Simulation summary

[PBEsol] AlMgZnSbO6 (R3, No. 146): harmonic mean of the directional hole effective masses = 1.962 m_0, Hill-averaged shear modulus GH = 97.64 GPa, E_Hill = 250.8 GPa, elastic stiffness constant C11 = 356.7 GPa, elastic stiffness constant C12 = 141.7 GPa, elastic stiffness constant C13 = 115.1 GPa
[r²SCAN] cesium calcium iodide (R-3c, No. 167) (remark: doubtful): harmonic mean of the directional hole effective masses = 1.518 m_0